Zn(C₂H₅)₂* dissociation into Zn(C₂H₅)* and C₂H₅* on Cu(111) by r²SCAN+rVV10//rev-vdW-DF2 (remark: the same calculation in rev-vdW-DF2 missed its lab check; it probably has a faster way to split; no saddle, as the path falls straight to the products; a reactant or product has no intact minimum) => energy of the highest point on the proposed path relative to the gas-phase reactant -1.25 eV
decomposition of surface-bound SiHBr₃ to surface-bound SiHBr₂ and bromine adatom on Mo(321) by r²SCAN+rVV10//rev-vdW-DF2 (remark: the same calculation in rev-vdW-DF2 missed its lab check; it probably has a faster way to split; no saddle, as the path falls straight to the products; a reactant or product has no intact minimum; further bonds break past the saddle) => energy of the highest point on the proposed path relative to the gas-phase reactant -3.15 eV
the reaction Zn(C2H5)Cl* → Zn(C2H5)* + Cl* on Ru(0001) by rev-vdW-DF2 (remark: this method missed its lab check; no saddle, as the path falls straight to the products; a reactant or product has no intact minimum) => energy of the highest point on the proposed path relative to the gas-phase reactant -1.39 eV
SiH₂(CH₃)₂* dissociation into SiH₂CH₃* and CH₃* on Ir(111) by RPBE//rev-vdW-DF2 (remark: it probably has a faster way to split; no saddle was found on the path; a reactant or product has no intact minimum; further bonds break past the saddle) => energy of the highest point on the proposed path relative to the gas-phase reactant 0.22 eV
decomposition of surface-bound Zn(C₂H₅)Cl to surface-bound Zn(C₂H₅) and chlorine adatom on W(110) by r²SCAN+rVV10//rev-vdW-DF2 (remark: the same calculation in rev-vdW-DF2 missed its lab check; no saddle, as the path falls straight to the products; a reactant or product has no intact minimum) => energy of the highest point on the proposed path relative to the gas-phase reactant -1.97 eV
reaction Al(CH3CH(CH3)O)(C2H5)2* → Al(CH3CH(CH3)O)(C2H5)* + C2H5* on Al-terminated Al3Ti(110) by rev-vdW-DF2 (remark: this method missed its lab check; no saddle, as the path falls straight to the products; a reactant or product has no intact minimum) => energy of the highest point on the proposed path relative to the gas-phase reactant -1.97 eV
decomposition of surface-bound BHF₂ to surface-bound BF₂ and hydrogen adatom on Rh(111) by rev-vdW-DF2 (remark: this method missed its lab check; no saddle, as the path falls straight to the products; a reactant or product has no intact minimum) => energy of the highest point on the proposed path relative to the gas-phase reactant -0.20 eV
SiH₃OC(CH₃)(CHC(CH₃)(O))* → SiH₂OC(CH₃)(CHC(CH₃)(O))* + H* on Ni(111) by RPBE//rev-vdW-DF2 (remark: it probably has a faster way to split; no saddle was found on the path; further bonds break past the saddle) => energy of the highest point on the proposed path relative to the gas-phase reactant 0.14 eV
dissociation of SiH₂Cl₂* into SiH₂Cl* and Cl* on the Si-terminated C54 TiSi₂(111) surface precovered with 17.6 Ti atoms/nm², slab area 1.36 × 10⁻¹⁴ cm² per cell by r²SCAN+rVV10//rev-vdW-DF2 (remark: the same calculation in rev-vdW-DF2 missed its lab check on clean surfaces' barriers; the program warned about an electronic state; no saddle, as the path falls straight to the products; a reactant or product has no intact minimum; further bonds break past the saddle) => energy of the highest point on the proposed path relative to the gas-phase reactant -0.63 eV
splitting of molecularly adsorbed Cl₂ into 2 Cl adatoms on the Si-terminated IrSi(011) facet (axes ordered b < a < c) by optB88-vdW//rev-vdW-DF2 (remark: the same calculation in rev-vdW-DF2 missed its lab check; no saddle, as the path falls straight to the products; a reactant or product has no intact minimum) => energy of the highest point on the proposed path relative to the gas-phase reactant -1.26 eV
the reaction Al(EtCp)(CH3)2* → Al(CH3)2* + (EtCp)* on Al/Ni-terminated NiAl(110) by RPBE//rev-vdW-DF2 (remark: no saddle was found on the path; the top lies below the separated reactants or products) => energy of the highest point on the proposed path relative to the gas-phase reactant 0.81 eV
reaction Cu(hfac)2* → Cu(hfac)* + hfac* on Al-terminated θ-CuAl2(001) precovered with 0.5 hfac per nm², 1.83 nm² cell, hfac: hexafluoroacetylacetonate by rev-vdW-DF2 (remark: this method missed its lab check on clean surfaces' barriers; the surface itself rearranges; no saddle was found on the path; the top lies below the separated reactants or products) => energy of the highest point on the proposed path relative to the gas-phase reactant -5.84 eV, shift in the gas-referenced energy maximum of the proposed path relative to the clean surface -0.04 eV